DFT results

We ran r²SCAN+rVV10 on a surface Si atom (bonded to 3 Si, and to Si of the adsorbate; 1.5 Å below the adsorbate-free surface's top heavy atom) beside reacted Si2H6 (split into SiH3 (on Si) and H4OSi (with OH from the slab, with no bond to the surface)) on (OH + H)/Si(100)-(2×1) (one pair per dimer, all OH on one side of the row) (at a coverage of 0.85/nm²) (remark: other products may be lower) and found that its smallest bond length d(Si–Si) is 2.36 angstrom, its maximum Si–Si bond length is 2.41 angstrom and its Si–Si_ads bond length is 2.34 angstrom.